Simulation summary

optB88-vdW//rev-vdW-DF2 predicts that the loss of one H atom from adsorbed CH3CH2OH to the Ir(111) surface, leaving CH2CH2OH* and H*, at a PF3 precoverage of 2.9 per nm² (simulation cell of 1.03 nm² in the surface plane) (remark: the same calculation in rev-vdW-DF2 missed its lab check on clean surfaces' barriers) has a barrier height from the adsorbed reactant to the transition state of 0.74 eV, an activation energy of the reverse reaction from the separately adsorbed products of 0.84 eV and an E_TS(covered) − E_TS(clean), both relative to the gas phase of -0.11 eV.